Computed values

Pd7 Se2 (001) surface (No. 14) | r2SCAN+rVV10 (remark: perhaps lowered by a distortion) | γ_surf: 1.33 J/m²
Nb3 Sb2 Te5 (110) surface (No. 136) | DFT (r2SCAN) (remark: may be polar) | γ_surf: 0.83 J/m²